* Si4Y3 (Cmcm, orthorhombic): r2SCAN+rVV10 bulk modulus 81 GPa
* C9LiNb12O6 (C2/m, monoclinic): r²SCAN bulk modulus 131 GPa